An Al atom (in C2H6Al; bonded to 2 C, and to 2 O of the surface) of the adsorbed product of the step O-H* + AlMe3 → O-AlMe2* + CH4 on (111)-oriented TiN with O on every N site of the next growth layer and H attached to one of every three such O atoms (at a coverage of 1.08/nm²) was studied in RPBE ΔSCF on r2SCAN+rVV10 geometries (remark: its lab check passed, but had no case like this; an idealized termination; its calibration, in a metal, may not carry over; the product may have lower forms), where its BE(Al 2p3/2) relative to the Fermi edge with single-line experimental calibration equals 73.64 eV.
gaseous WCl5(NHMe) (name: pentachloro(methylamido)tungsten) was studied in binary-encounter-Bethe (BEB) theory on G0W0 levels//ωB97X-D3(BJ) (remark: not checked against measurements), where its maximum of the total ionization cross section σ_ion(E) for electron collisions equals 28.0 Å² and its peak position of the electron-impact ionization cross section equals 69 eV.
thermal ALD of NiSi on Ni/Si-terminated NiSi(111) from NiCp2, then SiH2I2 (doses: 10 Pa for 2 s then 100 Pa for 10 s, with 5 s purges) was studied in a mean-field microkinetic model on rev-vdW-DF2 (worse than guessing on published processes) (remark: this model missed its lab check; the model has no sink for the precursor's carbon, so any that stays limits growth; some by-products' volatility is assumed; no growth of NiSi; that may be false, as this functional puts deposition too far uphill), where its net growth per cycle of nickel at a deposition temperature of 100 °C equals 0.00 atoms/nm² and its net growth per cycle of silicon at a deposition temperature of 100 °C equals 0.00 atoms/nm².
A Zn atom (bonded to 4 O; 3.95 Å from the defect) at an O vacancy (charge +2; the missing O was bonded to 1 In and 3 Zn; nearest metals Zn at 2.2 Å, Zn at 2.2 Å, In at 2.6 Å, Zn at 2.6 Å and Zn at 3.5 Å) in amorphous In-Zn oxide (In:Zn = 1:3) was studied in HSE06 on r2SCAN geometries (remark: such values missed their lab check; a learned potential made the glass; the sign means little, as η is near 1), where its C_Q(⁶⁷Zn) equals 29.3 MHz.
Within HSE06 on r2SCAN geometries, a Ga atom (bonded to 4 O at 1.83 to 1.88 Å) in amorphous In-Ga-Zn oxide (In:Ga:Zn = 2:1:3) (defect-free, quenched sample 3) (remark: such values missed their lab check; a learned potential made the glass) is found to have a ⁷¹Ga quadrupole coupling constant (C_Q) of 12.8 MHz.
Within CCSD(T)//ωB97X-D3(BJ), the gas-phase protolysis SiH3N(CH3)2 + (CH3)2NNH2 → SiH2(N(CH3)2)(NHN(CH3)2) + H2 (remark: the same calculation in ωB97M-V missed its lab check on activation energies) is found to have an enthalpy barrier at 298 K with respect to the free reactants on the singlet potential energy surface of 145.6 kJ/mol.
The band of the O-H stretch of hydrogen-bonded OH bonded to Si (one mode per cell) at the reacting site before the step O-H* + O-Hf(OMe)3* → (O)2Hf(OMe)2* + MeOH (earlier: Hf(OMe)4 monomer binds at O-H and loses OMe as MeOH) on amorphous SiO2 surface carrying 4.1 × 10¹⁴ OH/cm² (cell covering 1.5 square nanometres) was studied in rev-vdW-DF2 (remark: such values missed their lab check in r2SCAN+rVV10; one small patch, and a learned potential made the glass), where its harmonic frequency ω equals 3121 cm^-1.
neutral aqueous hydrolysis of Si(CH3)2(NH2)–NHSiH3 (a cluster mimicking SiCN) at the Si–N bond (in neat water with 3 additional explicit waters, associative route) was studied in B3LYP-D4/C-PCM (remark: this method missed its lab check; rough, as its top isn't a saddle; ωB97M-V's Si-N barriers are far below those from measured etch rates), where its free energy rise between the two structures that determine the ωB97M-V barrier (25 °C) equals 86.9 kJ/mol.
Within ωB97M-V//r2SCAN+rVV10, the ligand transfer F* + Zn(acac)2 → acac* + ZnF(acac), which hands acac to a top Zn atom (originally bonded to 4 F and 1 O) on fluorinated wurtzite ZnO(10-10), with 11.9 F per nm² (1.34 nm² cell) (remark: not checked against measurements; the surface is metastable, as it has a lower form) is found to have an overall reaction energy for the lowest-energy surface structure found, separated reactants to separated products of -0.27 eV.
Within optB86b-vdW on r2SCAN geometries, gallium incorporated on the silicon sublattice in hexagonal Ti3SiC2 (space group #194) (remark: not checked against measurements) is found to have a defect formation energy of dissolved Ga, chemical potentials fixed by bulk Ga and bulk Si of 0.08 eV.
A Zn atom (bonded to 4 O; 2.65 Å from the defect) at an O vacancy with one H 3.1 Å away (charge -1; as H on metal; the missing O was bonded to 1 Ga and 2 Zn; the metals nearest to the vacant site are Zn at 1.6 Å, Ga at 1.6 Å, Zn at 2.2 Å, Zn at 2.6 Å and In at 3.3 Å) in amorphous In-Ga-Zn oxide (In:Ga:Zn = 2:1:1) was studied in r2SCAN meta-GGA (remark: such values missed their lab check; a learned potential made the glass; the structure isn't a minimum in HSE06; it may ionize in a larger cell; metals trap two of the electrons, and in HSE06 such forms are almost never as stable as charge +1), where its C_Q(⁶⁷Zn) equals 39.8 MHz and its EFG asymmetry parameter η equals 0.70.
tin at the coincidence-lattice interface of iridium (111) with the titanium-terminated (111) face of TiN (lowest-energy site, one solute atom per 1.02 nm², 16:13 surface unit cell match, twist angle 13.9°, TiN strain 0.8% and 0.8%) was studied in r2SCAN meta-GGA (remark: an idealized interface, with no sites tried inside the TiN), where its distance between the tin solute and its closest iridium neighbor equals 2.74 angstrom, its atoms-in-molecules (AIM) charge of the Sn solute atom equals 1.09 e, its Hirshfeld magnetic moment of the Sn solute equals 0.00 μ_B and its Sn solute Voronoi volume equals 15.5 Å3.
a parallel bilayer of MgCl2 on SnS2 with its upper layer shifted 5/12 of the cell's long diagonal from AbC CaB stacking (commensurate cell strained to a common lattice, A/B/C lettering from the lowest plane up, upper case for anions, AbC AbC at a shift of 1/3) was studied in r2SCAN+rVV10 (remark: not checked against measurements), where its relative stacking energy (AbC AbC taken as zero) equals 6.35 meV per unit cell, its perpendicular distance between facing atomic planes of neighbouring layers equals 3.203 angstrom and its electrostatic potential difference (vacuum above minus vacuum below) equals 86.3 mV.
The complex formed by nitrogen incorporated on the oxygen sublattice and an oxygen monovacancy in monoclinic HfO2 (at O sites with 4 Hf neighbors (average 2.20 Å) and 3 Hf neighbors (average 2.08 Å), spin moment 1 μB in the +2 charge state and 0 μB in the +1 charge state, with the +2 charge state in a metastable structure) was studied in HSE06 hybrid DFT (remark: one charge is never the lowest (negative U); such values missed their lab check), where its 0 K emission peak width (FWHM) for capture of a CBM electron by the +2 charge state equals 0.52 eV.
Within RPBE, Ag at the Σ5 (001) twist GB in fcc Ir (1 solute atom per 0.74 nm²) (remark: only its sign in r2SCAN was checked against measurements) is found to have a solute-induced change in the work of separation per solute atom in the Rice-Wang model, solute staying where cleavage leaves it (negative = embrittling) of -0.91 eV.
An In atom (bonded to 5 O and 1 H; to 6 O without the defect; 2.22 Å from the defect) at an O vacancy holding two H (charge +2; as one H on metal and a hydroxyl; the missing O was bonded to 4 In; nearest metals In at 2.2 Å, In at 2.2 Å, In at 2.2 Å, In at 2.7 Å and In at 3.8 Å) in amorphous ternary oxide containing indium and gallium in a mole ratio of 3 to 1 was studied in r2SCAN meta-GGA (remark: not checked against measurements; a learned potential made the glass; without the cell's charged background, about 0.2 eV higher per unit of positive charge; with the core hole its sign may differ), where its In 1s BE shift (initial state only) vs. mean In BE of the defect-free film equals 0.54 eV and its initial-state In 1s core-level binding energy shift relative to the same atom in the defect-free structure equals 0.45 eV.
Within HISS, interstitial O near the interface of amorphous Al2O3 on amorphous InGaZn4O7 (0.1 Å into the amorphous Al2O3 from interface 1, bonded to 2 O at charge +2, bonded to 2 Al + 3 Zn at charge -2, Fermi level at the VBM of amorphous InGaZn4O7, against O2 molecules) (remark: one site in one model; not converged with the cell's size; not checked against measurements) is found to have a formation energy (q = 0) of 1.11 eV.
Within rev-vdW-DF2//r2SCAN+rVV10, the reaction HBr(g) → Br(surface) + 1/2 H2(g) on W(110) + 3.5 Br/nm² (adsorbed on the bare surface) (simulation cell with a 0.85 nm² cross-section parallel to the surface) (remark: r2SCAN+rVV10 missed its lab check) is found to have an average reaction energy from zero to this coverage of -2.20 eV.
Copper incorporated on the zirconium sublattice in baddeleyite (ZrO2) (net spin moment: 1 μB for charge 0, 0 μB for charge -1) was studied in HSE06 hybrid DFT (remark: the spin is unsure; a lower electronic state was found; such energies were too low in their lab check), where its vertical emission energy for radiative capture of an electron by the defect in charge state 0 equals 2.71 eV.
vacancy-compensated In-doped Pca2₁ HfO2, In on 6.25% of cation sites and vacancies on 1.56% of O sites ((111) thin film, in-plane biaxial strain +2%, one Hf30In2O63 quasirandom supercell, homogeneous ferroelectric switching along the polar/spacer layer-exchange path) was studied in DFT (PBEsol) (remark: not checked against measurements), where its ΔE(reversed − initial), same dopant site occupancy equals 4.0 meV per formula unit and its spontaneous polarization P_s (half the switched charge along c) equals 45.6 μC cm⁻².
Within DFT (PBEsol), Sb impurity at the Σ9 (221)[1-10] symmetric tilt grain boundary in body-centered cubic Mo (1 solute atom per 0.89 nm²) (remark: the same calculation in r2SCAN missed its lab check) is found to have an impurity segregation energy from substitutional solution in bulk molybdenum, energetically most favourable site (negative if bound) of -1.11 eV.
the reactant complex of the gas-phase abstraction Rh(Me-amd)(CO)2 + Br → Rh(CH3NC(CH2)NCH3)(CO)2 + HBr (doublet; Me-amd: N,N'-dimethylacetamidinate) was studied in ωB97X-D3(BJ), where its S − ΣS(free reactants) at 298 K, 1 bar equals -129.9 J/(mol K), its length of the additional Rh-Br bond between the two reactants equals 2.58 angstrom, its Rh–Br Mayer BO (additional inter-reactant bond) equals 0.86, its net charge of the first reactant fragment from Hirshfeld population analysis equals 0.36 e and its spin density summed over the first reactant's atoms equals 0.75.
The band of the Si-H stretch of SiH bonded to three Si (the higher in wavenumber of 2 such; one mode per cell) at the reacting site after the step Si-H* + Hf(MeCp)2Me(OMe) → Si-Hf(MeCp)2(OMe)* + CH4 on Si(100)-(2×1)-H phase with all dimers doubly occupied as H–Si–Si–H (cell covering 1.2 square nanometres) was studied in r2SCAN+rVV10 (remark: not checked against measurements; the product may have lower forms), where its infrared intensity per cell for polarization perpendicular to the surface equals 9.2 km/mol.
Within DD-RSH-CAM + a hydrogenic model with r2SCAN's band mass, interstitial copper in cubic ordered Mg0.25Zn0.75Se (space group #215) (chemically ordered alloy) (remark: a lower state may be missing; less sure for a partly filled d or f shell; this method missed its lab check) is found to have a transition level ε(1+/0) measured from the VBM of 3.34 eV and a transition level ε(1+/0) measured down from the CBM of 0.03 eV.
Within HISS, missing O atom with H added, near the boundary of amorphous ZrO2 on amorphous Al2O3 (0.6 Å into the a-ZrO2 from interface 1) (remark: one site in one model; a lower structure may be missing; the passivant doesn't stay bonded at the defect; a nearby site is lower; a lower state of another sort isn't counted; includes a wider rearrangement of the stack; its depth differs with its charge; not checked against measurements) is found to have a binding energy E_b referenced to an isolated H atom, positive for a bound state, for the Fermi level at the valence band maximum of amorphous ZrO2 of 5.81 eV and an E_b(H) at E_F = midgap of a-ZrO2 (vs. free H atom, E_b > 0 means bound) of 2.88 eV.
The complex formed by calcium incorporated on the aluminum sublattice and oxygen incorporated on the nitrogen sublattice in wurtzite AlN (charge-state-specific ground-state geometry) was studied in HSE06 hybrid DFT (remark: not checked against measurements), where its transition level ε(1+/0) measured from the VBM equals 0.52 eV, its pressure dependence of the (+1/0) level above E_V, d(E_T − E_V)/dP equals -1 meV/GPa and its d(E_C − E_T)/dp, +1/0 level equals 44 meV/GPa.
Within HSE06 ΔSCF on r2SCAN+rVV10 geometries, an F atom (bonded to 3 Mg of the surface; accepting an H bond from O) of reacted CF2 (split into CHFO (with OH from the slab, with no bond to the surface) and F (on Mg)) on hydroxylated (111)-oriented MgO slab with 13.1 bridged OH groups per nm² (at a coverage of 1.09/nm²) (remark: its lab check passed, but had no case like this; other products may be lower) is found to have a BE(F 1s) relative to E_vac of the surface prior to adsorption (single-line experimental calibration) of 688.54 eV.
The complex formed by zirconium incorporated on the gallium sublattice and a gallium monovacancy in monoclinic Ga2O3 (Ga sites: CN = 4 to O, d_avg = 1.84 Å, and CN = 4 to O, d_avg = 1.84 Å, M = 2 μB (q = 0), 1 μB (q = -1)) was studied in DD-r2SCAN (remark: it has rearranged away from the named sites; one charge is never the lowest (negative U); the host also self-traps holes; such barriers missed their lab check, and real ones can be far lower), where its Marcus barrier for hole capture in charge state -1 equals 0.33 eV.
Within LAK on r2SCAN geometries, an O atom (bonded to 1 Ga and 3 Zn; 3.69 Å from the defect) at an O vacancy holding two H (charge 0; as two H on metals; the missing O was bonded to 1 Ga and 2 Zn; nearest metals Ga at 1.9 Å, Zn at 1.9 Å, Zn at 2.1 Å, Zn at 3.1 Å and Ga at 3.3 Å) in amorphous In-Ga-Zn oxide (In:Ga:Zn = 1:1:2) (remark: such values missed their lab check; a learned potential made the glass) is found to have a NQCC C_Q for ¹⁷O of 1.83 MHz.
the abstraction reaction Hf(CH3O)4 + CH3 → Hf(CH3O)3(HCHO) + CH4 in the gas phase was studied in transition-state theory with Eckart tunneling on r2SCAN-D4//ωB97X-D3(BJ) (remark: not checked against measurements), where its log₁₀[k_∞(100 °C)/(cm³ molec⁻¹ s⁻¹)] equals -15.8, its log₁₀[k_∞(200 °C)/(cm³ molec⁻¹ s⁻¹)] equals -15.2, its log₁₀[k_∞(300 °C)/(cm³ molec⁻¹ s⁻¹)] equals -14.7 and its log₁₀[k_∞(400 °C)/(cm³ molec⁻¹ s⁻¹)] equals -14.3.
MoOCl4 adsorbed on the I-precovered (5.6 nm⁻²), Si-terminated (112) surface of tetragonal MoSi2 (1.24 nm² of surface per periodic cell) was studied in optB88-vdW//rev-vdW-DF2 (remark: the search may have missed a lower arrangement of the layer; a rough estimate, and no saddle; the path's top lies elsewhere), where its E_barrier for adlayer penetration, from the gas phase equals 0.42 eV.
the gas-phase conversion of MoBr4 to Mo(CH3O)Br3 via protonolysis by CH3OH with release of HBr was studied in transition-state theory with Eckart tunneling on ωB97M-V//ωB97X-D3(BJ) (remark: this method missed its lab check on rates), where its log₁₀[k_∞(100 °C)/(cm³ molec⁻¹ s⁻¹)] equals -15.2, its log₁₀[k_∞(200 °C)/(cm³ molec⁻¹ s⁻¹)] equals -14.9, its log₁₀[k_∞(300 °C)/(cm³ molec⁻¹ s⁻¹)] equals -14.6 and its log₁₀[k_∞(400 °C)/(cm³ molec⁻¹ s⁻¹)] equals -14.4.